Calculated properties

fluorine substituting for oxygen in amorphous InGaZnO₄, n-type limit (EF at the CBM), chemical potentials set by ½F₂ and ½O₂, original first shell of the O site: Ga at 1.83 Å, Zn at 1.93 and 1.96 Å
functional: DFT-HSE06
remark: a learned potential made the glass; not checked against measurements; one site in one model; the ion has left its site, so it's more like an interstitial near a neutral vacancy
formation energy of the defect in the -1 charge state: 0.64 eV

amorphous oxide with a metal composition of In:Ga:Zn = 1:3:2, O atom (bonded to 2 Ga and 1 Zn; 2.74 Å from the defect) at interstitial H (charge -1; as H on metal; nearest metals In at 1.8 Å, Zn at 2.0 Å, In at 2.8 Å, Ga at 2.9 Å and Zn at 3.2 Å)
functional: LAK on r2SCAN geometries
remark: such values missed their lab check; a learned potential made the glass; usually not the lowest form at this charge
¹⁷O C_Q: -4.79 MHz

a shorted capacitor of wurtzite Zn0.67Mg0.33O (0001) between Ir(111) electrodes, 8 cation planes thick, ordered alloy with zigzag chains of the rarer cation, fcc Ir strained to fit the film, abrupt single-domain model
functional: r2SCAN+rVV10
remark: not checked against measurements; a band edge is near the Fermi level in r2SCAN+rVV10, so carriers may spill into the film
out-of-plane polarization Pz of the film's central structure, evaluated at zero field with the nonpolar layered hexagonal phase as the reference: 85.0 μC cm⁻²
electric flux density D at mid-thickness of the film: 86.8 μC cm⁻²

wurtzite GaN with B on 16.7% of the cation sites, (0001) film at -2% biaxial strain, one quasi-random Ga40B8N48 cell
functional: r2SCAN+rVV10
remark: not checked against measurements
vL along c at constant D: 8.51 km/s

polar orthorhombic (Pca21) ZrO2, (001) film at -1% biaxial strain
functional: DFT-PBEsol
remark: not checked against measurements
a-axis length: 5.204 Å
unit-cell edge b: 5.000 Å
unit-cell parameter c: 5.105 Å

Ir (Fm-3m), in biaxial tension in (110), equal strains in the plane, free along its normal
functional: DFT-r2SCAN
remark: past the first instability in r2SCAN
stiffness of the softest long-wavelength acoustic mode at 8% biaxial strain: 96.4 GPa
stiffness of the softest long-wavelength acoustic mode at 12% biaxial strain: 42.4 GPa

wurtzite AlN (P63mc), N on Al's site, net spin 1 μB at charge -3 and 0 μB at charge -4, in a metastable form at charge -3
functional: DFT-r2SCAN
remark: an unsure charge correction; this method missed its lab check
transition level ε(3−/4−) measured from the VBM: 4.56 eV
transition level ε(3−/4−) measured down from the CBM: 0.35 eV

pair of neutral Ag and Bi atoms in vacuum, unrestricted formalism, lowest electronic state obtained
functional: scalar-relativistic r2SCAN
total spin squared ⟨S²⟩ at an interatomic distance of 0.9 Å: 0.00
total spin squared ⟨S²⟩ at an interatomic distance of 1 Å: 0.00
total spin squared ⟨S²⟩ at an interatomic distance of 1.1 Å: 0.00
total spin squared ⟨S²⟩ at an interatomic distance of 1.2 Å: 0.00
total spin squared ⟨S²⟩ at an interatomic distance of 1.3 Å: 2.01
total spin squared ⟨S²⟩ at an interatomic distance of 1.4 Å: 2.01

m-hafnium oxide, O-site N, charge 0, spin 1/2, on the O site with 3 Hf at a mean 2.08 Å, about C1 symmetry, nucleus: Hf with 6 O at 2.05 to 2.27 Å and 1 N at 2.11 Å, 2.11 Å from the atom with the most spin
functional: DD-PBE0 on HSE06 geometries
remark: this charge is never the stable one
Voronoi atomic spin population ρ: 0.006 electrons

gas-phase reaction MoO2I2 + H2 → MoO2HI + HI
functional: transition-state theory on CCSD(T)//ωB97M-V
remark: not checked against measurements
log10 of the pseudo-first-order rate constant in s⁻¹ at 100 Pa of co-reactant and 200 °C: -12.1
log10 of the pseudo-first-order rate constant in s⁻¹ at 100 Pa of co-reactant and 300 °C: -9.2
log10 of the pseudo-first-order rate constant in s⁻¹ at 100 Pa of co-reactant and 400 °C: -7.2

Ru(CH₂C(CH)CH₂)(CO)₃ adsorbed on the Al-terminated RuAl(100) surface
functional: RPBE//rev-vdW-DF2
remark: the same calculation in rev-vdW-DF2 missed its lab check
formation energy ΔEf with respect to solid ruthenium and gaseous CH₄, H₂O and H₂: 9.55 eV

HMe-amd adsorbed on Al/Ir-terminated IrAl(110), HMe-amd: N,N'-dimethylacetamidine
functional: optB88-vdW//rev-vdW-DF2
remark: the same calculation in rev-vdW-DF2 missed its lab check
adsorbate binding energy (negative = attractive): -1.68 eV
ΔEf (vs. CH₄(g), NH₃(g), H₂(g)): 2.81 eV

gas-phase ion-pair formation e⁻ + Mo(NtBu)F2 → MoF2⁻ + NtBu⁺ (rearranged) + e⁻
functional: r2SCAN-D4//ωB97X-D3(BJ)
remark: not checked against measurements; a ground state's spin is unsure
reaction threshold energy from thermochemistry at 0 K: 9.41 eV

quartz (silica) (P3₂21), defect pair of O-site N and Si-site Ga, charge -1, spin 1/2, about C1 symmetry, nucleus: O with 1 Si at 1.57 Å and 1 Ga at 1.81 Å, 2.96 Å from the atom with the most spin
functional: DFT-HSE06
smallest-magnitude principal value of the ¹⁷O hyperfine tensor: -4.44 MHz
¹⁷O A-tensor eigenvalue of intermediate magnitude: -4.45 MHz
principal component of A(¹⁷O) with the largest absolute value: -11.3 MHz
A_iso^core(¹⁷O): 1.55 MHz

zincblende aluminum arsenide (F4̄3m), Zn at an interstitial site, charge state +2, free-carrier scattering neglected
functional: PBEsol (partly with r2SCAN force constants) + T-matrix and Boltzmann transport
remark: the same calculation in r2SCAN missed its lab check on dopants that give free carriers; the defect's scattering is probably a little low
lattice contribution to the thermal conductivity at room temperature with 1 × 10¹⁷ defects per cm³: 70.4 W/(m K)
300 K lattice thermal conductivity at a defect density of 1E18 cm-3: 69.2 W/(m K)
κ_lat(300 K) at a defect concentration of 1×10¹⁹ cm⁻³: 59.9 W/(m K)
lattice thermal conductivity (LTC) with 1 × 10^20 defects/cm^3 at room temperature: 32.7 W/(m K)
lattice thermal conductivity at room temperature for a defect concentration of 1 × 10²¹ cm⁻³: 12.8 W/(m K)

MnP-type NiSi (Pnma), P on Ni's site
functional: RPBE
remark: not checked against measurements
lowest principal value of the force dipole tensor (positive when it dilates the crystal): 1.1 eV
intermediate eigenvalue of the elastic dipole tensor (positive for lattice expansion): 11.4 eV
P1 (elastic dipole principal values ordered P1 ≥ P2 ≥ P3, positive for dilatation of the crystal): 12.4 eV

silicon (Si) (Fd3̄m), Si primary knock-on atom (PKA), single 14.3 eV recoil along [-1 -0.48 0.9] in a 144-atom cell at 0 K, 4-fold Si coordination, launched 16° from the vector to a bonded neighbour, initial line of flight passing 0.7 Å from the Si atom 2.3 Å ahead
functional: r2SCAN molecular dynamics
potential energy relative to the perfect crystal at 37.01 fs: 7.26 eV
potential energy relative to the perfect crystal at 54.6 fs: 10.55 eV
potential energy relative to the perfect crystal at 86.21 fs: 12.21 eV

the reaction SiHI3* → SiI3* + H* on Si-terminated C49-TiSi2(021) (axes a < c < b)
functional: harmonic transition-state theory on rev-vdW-DF2
remark: this method missed its lab check on barriers
log₁₀ of the forward rate constant kf (s⁻¹) at 200 °C: 11.9
log₁₀ of the forward rate constant kf (s⁻¹) at 300 °C: 12.0
log₁₀ of the forward rate constant kf (s⁻¹) at 400 °C: 12.1
log10 of the fraction of gas-phase collisions with the surface that lead to reaction at 300 °C: -0.2

SiClF₃(ads) → SiF₃(ads) + Cl(ads) on Si-terminated NbSi₂(101̄2)
functional: harmonic transition-state theory on r2SCAN+rVV10//rev-vdW-DF2
remark: the same calculation in rev-vdW-DF2 missed its lab check on barriers
log₁₀ of the forward rate constant kf (s⁻¹) at 200 °C: 6.6
log₁₀ of the forward rate constant kf (s⁻¹) at 300 °C: 7.5
log₁₀ of the forward rate constant kf (s⁻¹) at 400 °C: 8.2
log10 of the reverse rate constant in s⁻¹ at 300 °C, per site at unit coverages: -0.3
log10 of the fraction of gas-phase collisions with the surface that lead to reaction at 300 °C: -5.8

the gas-phase reaction SiF3CH3 → CH3F + SiF2
functional: transition-state theory on ωB97M(2)//PBE0-D3(BJ) with Lindemann falloff
remark: the same calculation in ωB97M-V missed its lab check on main-group rates
log10 k (s⁻¹) at 300 °C in 100 Pa N₂: -32.6

dissociation of gaseous CH₂=CF into CH₂C and F, parent molecule: 1-fluorovinyl radical
functional: CCSD(T)//ωB97X-D3(BJ)
remark: not checked against measurements
bond dissociation energy D_0: 3.83 eV

InGaZnO₄ (space group R3m) with 6.25% Ge substitution on the Ga sublattice (7.7×10²⁰ cm⁻³), periodically doped crystal, Ga and Zn segregated by layer, neutral dopants, cell held at the pristine r2SCAN size and shape, no spin-orbit interaction
functional: TASK on r2SCAN geometries
remark: the same calculation in HSE06 missed its lab check
m_opt,∥c (undoped host, RBA, matched electron concentration): 0.414 m₀
optical effective mass perpendicular to the c axis (undoped host, rigid bands, same electron concentration): 0.396 m₀

surface reaction B2(ads) → 2 B(ads) on Si-terminated WSi₂(112) (tetragonal phase)
functional: harmonic transition-state theory on rev-vdW-DF2
remark: this method missed its lab check on barriers; an adsorbed atom has sunk below the surface; the surface itself rearranges; the barrier may be too low, as DFT didn't follow the whole path
log10 of the reverse rate constant in s⁻¹ at 300 °C, per site at unit coverages: 1.0

HfO₂/Ge(001), mean line of the regular Ge atoms inside the Ge in a stack
functional: r2SCAN ΔSCF on HSE06 geometries
remark: one small model of the interface
difference of the Ge 2p binding energy from that of gaseous GeH4 (the solid's counted from the valence band maximum of Ge, and the gas's from the vacuum level): -7.42 eV